First-principles data

Compound; Space group; System; Theory; Remark; Result
orthorhombic lead strontium sulfide Pb2SrS3; #71; lattice fixed to that of Ba2SrS3; SOGGA11; without LO-TO splitting; highest zone-center phonon frequency 161 cm⁻¹
cubic intermetallic MnNi7; #225; -1.5% isotropic strain within the (001) plane; r²SCAN; -; volume 10.7 Å³ per atom
Cu3PS4; P-43m; -; HSE; -; "calculated smallest direct gap 1.504 eV; shear modulus (Hill average) 31.72 GPa; Young's modulus (Hill average) 83.61 GPa; elastic constant C11 104.9 GPa; elastic constant C12 62.37 GPa; elastic constant C44 41.45 GPa"
Pb4Se3Te; C2/m; -; r²SCAN; -; volume 30.7 Å³ per atom